Simulation summary

* SF₄ adsorbate on a substrate-free MoS₂ monolayer, undissociated, 0.72 molecules/nm²: r2SCAN+rVV10 closest nonbonded S···S contact between adsorbate and surface 3.21 Å, largest S-F bond length change upon adsorption 0.008 Å